DFT results

Task: estimate the r²SCAN+U+rVV10 result for CsAgMnCl4 in P21/m.
Answer: electron mass (at 7° from the normal to the bc plane) 0.45 m_e, electron mass (along b) 0.46 m_e and electron mass (at 7° from c) 0.52 m_e